Within PET-OMat-S (machine-learned potential), an Au atom occupying a Rh lattice site (AuRh) in RhCuAl<sub>4</sub> in I422, #97 (1 of 4 replaced) is found to have a substitutional energy of 1.56 eV.
An As atom occupying a S lattice site (AsS) in HfZrS<sub>2</sub>Se<sub>2</sub> in P-3m1, #164 (1 of 8 replaced) was studied in LDA (remark: doubtful: it includes the strain energy of another functional's geometry), where its substitutional energy equals 2.50 eV.
Within PBE+D3(BJ), a P atom occupying a Se lattice site (PSe) in SnSSe in P2/m, #10 (1 of 8 replaced) is found to have a substitutional energy of 1.76 eV.
A Hg atom occupying an Al lattice site (HgAl) in ScAlCl<sub>6</sub> in R-3, #148 (1 of 4 replaced) was studied in PBE, where its substitutional energy equals 5.03 eV.
Within PBE, V substituting for Ti in rhombohedral BaTiO3 in R3m (1 in 7) (remark: doubtful) is found to have a substitutional energy of 2.51 eV.
A La atom occupying a Ca lattice site (LaCa) (8-fold site) in Ca<sub>2</sub>SrMgSi<sub>2</sub> in P2<sub>1</sub>/c, #14 (1 of 8 replaced) was studied in r²SCAN+rVV10 (remark: doubtful: it includes the strain energy of another functional's geometry), where its substitutional energy equals -0.08 eV.
A Ca atom occupying an Y lattice site (CaY) in yttrium antimonide in F-43m, #216 (1 of 16 replaced) was studied in PBEsol, where its substitutional energy equals 0.93 eV.
A Ba atom occupying a Ca lattice site (BaCa) in CaLi<sub>2</sub> in I4<sub>1</sub>/amd, #141 (1 of 8 replaced) was studied in PET-MAD-S 1.6 (machine-learned potential), where its substitutional energy equals 0.16 eV.